Calculated properties

Calculations on a (110) slab of Ba2CaTeO6 (roughly 12 angstroms thick) with HSE06 yield a calculated bandgap energy of 3.9 eV.
Calculations on the Vac(Se)[0] defect (site 3 of 3) in monoclinic Sc6PtSe5 [No. 12] (supercell size: 36 atoms, reference: pure elements) with PBEsol yield an E_f of 4.2 eV.